r2SCAN+rVV10 run on densified SiO2 glass, one Ne atom, transition state at a single cell's bottleneck: centre to nearest atom of the empty glass 2.06 Å, ring composition 7 Si and 7 O, shortest guest–glass separation Ne···O 2.30 Å (remark: the glass is a bond-switching model) finished: harmonic wavenumber ν̃ of the highest-frequency guest mode in a rigid glass matrix = 350 cm⁻¹, guest harm. vib. freq. (2nd highest, glass fixed) = 240 cm⁻¹